Computed values

ωB97X-D3(BJ) run on gaseous Te(SH), name: (sulfanyl)tellurium finished: ZPE = 0.245 eV
r2SCAN ΔSCF on r2SCAN+rVV10 geometries run on bare CoSi2(111), ending in a Si-Co-Si trilayer, C atom (in CH3Al; bonded to 3 H and Al) of reacted AlMe3 (split into CH3Al (on Co and Si) and 2 × CH3 (on Si)), coverage 0.91 per nm² (remark: not checked against measurements; other products may be lower) finished: vacuum-referenced C 1s BE shift (adsorbate-free substrate's work function added) from the vapor-phase AlMe3 value for C with bonds to 3 H and Al = -1.12 eV, initial-state part of the C 1s shift (relative to C bonded to 3 H and Al in gaseous AlMe3, after adding the adsorbate-free surface's work function) = 0.94 eV, final-state (screening) part of the C 1s shift (relative to C bonded to 3 H and Al in gaseous AlMe3, after adding the adsorbate-free surface's work function) = -2.06 eV
harmonic transition-state theory on RPBE//rev-vdW-DF2 run on reaction Ti(NH3)CpCl2* → Ti(NH2)CpCl2* + H* on N/Ti-terminated TiN(100) finished: base-10 logarithm of the forward reaction rate constant in s⁻¹ at 200 °C = 2.2, base-10 logarithm of the forward reaction rate constant in s⁻¹ at 300 °C = 3.9, base-10 logarithm of the forward reaction rate constant in s⁻¹ at 400 °C = 5.0, base-10 logarithm of the per-site reverse rate constant in s⁻¹ at 300 °C and unit coverages = -0.3
r2SCAN+rVV10 run on single Pd adatom on a free-standing pristine 1H-MoTe₂ monolayer, at its adsorption site (remark: this method missed its lab check) finished: d⊥ from the sheet mid-plane = 3.00 angstrom
PBEsol on HSE06 geometries run on diamond cubic Si [Fd-3m], Zn on Si's site next to Zn on Si's site, charge +1, spin 1/2, about C2h symmetry, nucleus: Si with 4 Si at 2.33 to 2.36 Å, 3.81 Å from the atom with the most spin, mean of 4 alike (remark: probably depends on the cell's size; sensitive to the k-mesh; the isotropic part lacks core polarization) finished: ²⁹Si Fermi contact term = -0.15 MHz, A_dip(²⁹Si) (A∥ = A_iso + 2A_dip) = -1.70 MHz
PBE0-D3(BJ)//ωB97X-D3(BJ) run on gas-phase dissociative electron attachment e⁻ + CaMe → Ca + CH3⁻ (remark: not checked against measurements) finished: Eth (thermochemical, 0 K) = 1.66 eV
transition-state theory on HSE06-D3(BJ)//r2SCAN+rVV10 run on amorphous Si₃N₄ with surface densities of 4.3 NH₂ and 4.3 NH per nm², reaction N-H* + Mo(C6H6)2 → N-Mo(C6H6)(C6H6·H)*, lateral cell area 1.16 nm², under 10 Pa of gas (remark: r2SCAN+rVV10 missed its lab check on sticking probabilities; a lower path may exist; a structure isn't fully relaxed; an approximate top, which may be no true saddle; its edge-sharing tetrahedra may be unusually reactive; one patch of a glass that a learned potential made; the product can fall back, so it assumes a further step that takes 1 s; the slab has a lower form) finished: log₁₀ of the net reaction rate per surface site (s⁻¹) at 150 °C, side reactions ignored = -17.9, log₁₀ of the net reaction rate per surface site (s⁻¹) at 250 °C, side reactions ignored = -17.2, log₁₀ of the net reaction rate per surface site (s⁻¹) at 350 °C, side reactions ignored = -16.6, log₁₀ of the net reaction rate per surface site (s⁻¹) at 450 °C, side reactions ignored = -16.2
RPBE//rev-vdW-DF2 run on CpAl(CH₃CH(CH₂)CH₃)(ads) → Al(CH₃CH(CH₂)CH₃)(ads) + Cp(ads) on the Al/Rh-terminated (110) surface of RhAl (remark: this method puts whole depositions too far uphill) finished: ΔE of reaction with adsorbates at infinite separation = -0.28 eV
transition-state theory on rev-vdW-DF2//r2SCAN+rVV10 run on hydroxylated m-ZrO₂(1̄11), bridging OH coverage 4.5 nm⁻², reaction O-H* + Ru(dmpd)2 → O-Ru(dmpd)* + Hdmpd (Ru(dmpd)2 = bis(2,4-dimethylpentadienyl)ruthenium), lateral cell area 1.33 nm², under 10 Pa of gas (remark: this method missed its lab check on sticking probabilities) finished: Arrhenius activation energy of the surface reaction starting from the adsorbed state at 250 °C = 1.28 eV, log10 of the forward rate constant from the adsorbed state (s⁻¹) at 250 °C = -0.1, base-10 logarithm of the reverse rate coefficient in s⁻¹ at 250 °C = 6.5, log10 of the reactive sticking coefficient at 250 °C = -10.4
ωB97M-V/SMD//B3LYP-D4 run on second intermediate in the aqueous cleavage of the Si-O bond of Si(OSiH3)F2-OSiH3 (a cluster model of SiO2) by HO2⁻ (keeping its O-O bond), 3 further explicit waters, etchant at 1 mol/L, associative path; at this point: adduct finished: Si-O WBO (bond to leaving group) = 0.56, IAO-derived charge of the silicon center = 1.88 e, charge of the departing O atom in the intrinsic atomic orbital basis = -1.01 e
r2SCAN ΔSCF on r2SCAN+rVV10 geometries run on adsorbate-free Cu(111), surface Cu atom (bonded to 9 Cu, and to Cl of the adsorbate; level with the adsorbate-free surface's top heavy atom; one of 6 alike) beside reacted Cl2 (split into 2 × Cl (on Cu)), surface coverage 1.14 nm⁻² (remark: other products may be lower) finished: binding energy Eb of the copper 2p3/2 level with respect to the Fermi energy after calibration to one experimental line = 932.58 eV, Cu 2p3/2 CLS relative to the substrate component = -0.22 eV, initial-state contribution to the Cu 2p3/2 core-level shift relative to the substrate peak = -0.33 eV, final-state (screening) contribution to the Cu 2p3/2 binding energy shift from the substrate line = 0.11 eV
ωB97X-D3(BJ) run on gaseous La(vinyl)Cl2, name: dichloro(vinyl)lanthanum finished: net atomic charge of lanthanum in the Hirshfeld scheme = 0.92 e, total Hirshfeld charge on the vinyl (C2H3) moiety = -0.23 e, q_Hirshfeld per Cl atom = -0.35 e
HISS run on Cl on O's site in amorphous In-Ga-Zn oxide (In:Ga:Zn = 2:1:1), at an O site originally bonded to Ga at 1.84 Å, Zn at 1.86 Å, In at 2.14 Å (remark: a learned potential made the glass; not checked against measurements; one site in one model; includes a lasting rearrangement of the glass) finished: (+/−) defect level below the bottom of the conduction band = -0.43 eV
DFT (r2SCAN) run on IGZO (InGaZnO₄) [P2/m, No. 10], fluorine replacing oxygen neighboring lithium replacing zinc (F_O–Li_Zn), ordered-cation model, ground-state structure for each q (remark: not checked against measurements) finished: lowest principal elastic dipole moment at charge 0 (positive sign: defect expands the lattice) = -3.5 eV, intermediate principal elastic dipole component, charge 0 (sign convention: positive = expansive) = -0.7 eV, highest principal component of the elastic dipole tensor, P_max (charge state 0, positive for expansion of the host) = -0.5 eV
DFT (r2SCAN) run on sulfur substituted for molybdenum at the (114)[11̄0] symmetrical tilt grain boundary in C11b-structured MoSi₂, one segregated atom for every 0.81 nm² of boundary (remark: not checked against measurements; the host has moments that may be an artifact; the fracture surfaces are metastable) finished: Rice-Wang embrittlement energy per solute atom, signed negative for embrittlers and positive for cohesion enhancers, solute at its lowest-energy site on either fracture surface = -4.50 eV, Δ(2γ_int), solute at its most stable site on either fracture surface = -0.89 J/m², free-surface segregation energy ΔE_seg^FS in MoSi₂, relative to the solute on a substitutional bulk site, for the most stable site on either fracture surface (negative = segregation favored) = -6.86 eV
detailed balance with unit sticking on r2SCAN+rVV10//rev-vdW-DF2 run on adsorbed Al(iPr-MeAMD)I2 on CoAl(110) with both Al and Co in the top layer, iPr-amd: N,N'-diisopropylacetamidinate (remark: the same calculation in rev-vdW-DF2 missed its lab check on binding energies; an adsorbate has partly split; the slab's lower magnetic state isn't used) finished: common logarithm of the desorption rate coefficient k_des in s⁻¹ at 200 °C = -22.1, common logarithm of the desorption rate coefficient k_des in s⁻¹ at 300 °C = -15.0, common logarithm of the desorption rate coefficient k_des in s⁻¹ at 400 °C = -10.0
scalar-relativistic r2SCAN run on an isolated pair of neutral Ir and Bi atoms, lowest electronic state found finished: energy separation of the two lowest-lying electronic configurations found at an internuclear distance of 0.5 Å = 0.81 eV, energy separation of the two lowest-lying electronic configurations found at an internuclear distance of 0.7 Å = 0.92 eV, energy separation of the two lowest-lying electronic configurations found at an internuclear distance of 0.8 Å = 0.94 eV, energy separation of the two lowest-lying electronic configurations found at an internuclear distance of 0.9 Å = 0.97 eV, energy separation of the two lowest-lying electronic configurations found at an internuclear distance of 1 Å = 0.99 eV, energy separation of the two lowest-lying electronic configurations found at an internuclear distance of 1.1 Å = 0.94 eV
r2SCAN ΔSCF on r2SCAN+rVV10 geometries run on adsorbate-free Ir(111), C atom (bonded to 3 H and C) of intact adsorbed Pt(MeCp)Me3, surface coverage 0.98 nm⁻² (remark: its lab check passed, but had no case like this) finished: binding energy Eb of the carbon 1s level with respect to the Fermi energy after calibration to one experimental line = 284.67 eV
r2SCAN+rVV10 run on bare W(110), reaction Mo(cht)(CO)3 → C10H7MoO3* + H* (by C-H scission; Mo(cht)(CO)3 = tricarbonyl(cycloheptatriene)molybdenum) at a full inhibitor layer of trimethoxy(propyl)silane (bound by Si(nPr)(OMe)3 → SiC5H13O2* + CH2O* + ½ H2; 2.0 per nm²), 1.48 nm² cell (remark: not checked against measurements; a product has no bond to the surface, and might desorb; the inhibitors move aside, over an unknown barrier) finished: reaction energy with the products still adsorbed, referenced to the separated reactants = -0.57 eV
DFT (r2SCAN) run on amorphous In-Ga-Zn oxide (In:Ga:Zn = 2:1:2), O atom (bonded to 1 In, 1 Ga and 1 Zn; 2.77 Å from the defect) at an O vacancy holding one H (charge +1; as H on metal; the missing O was bonded to 2 In, 1 Ga and 1 Zn; nearest metals Zn at 1.9 Å, In at 2.2 Å, Ga at 2.4 Å, In at 2.6 Å and Zn at 3.1 Å) (remark: not checked against measurements; a learned potential made the glass; without the cell's charged background, about 0.2 eV higher per unit of positive charge; with the core hole its sign may differ) finished: initial-state O 1s core-level shift (CLS) from the mean O binding energy in the defect-free film = -0.07 eV, initial-state ΔBE(O 1s) vs. the same atom without the defect = 0.26 eV
PBE0-D3(BJ) run on gaseous Fe(CO)5 finished: Fe-C bond length (central atom to ligand) = 1.794 angstrom, q(Fe) of the central atom, IAO = 0.51 e, QTAIM charge on the central Fe = 0.73 e
PBE0-D3(BJ)//ωB97X-D3(BJ) run on the gas-phase silylation TaBr5 + SiHCl3 → Ta(SiCl3)Br4 + HBr (remark: not checked against measurements) finished: ΔrH(298 K) = 106.2 kJ/mol
r2SCAN+rVV10 run on amorphous SiO2, one Xe atom, at one cell's lowest site, centred 3.06 Å from the nearest atom of the undisturbed glass, closest contact Xe to O 3.18 Å (remark: not checked against measurements; a learned potential made the glass) finished: ΔE_sol (free gas → dissolved state, negative if exothermic) = -0.17 eV, zero-point energy (ZPE) contribution to the energy of solution = 0.01 eV
rev-vdW-DF2 run on the reaction Al(CH3CH(CH2)CH3)* → Al* + CH3CH(CH2)CH3* on Al-terminated Al3Ta(110) (remark: this method puts whole depositions too far uphill) finished: ΔE of reaction with adsorbates at infinite separation = -0.05 eV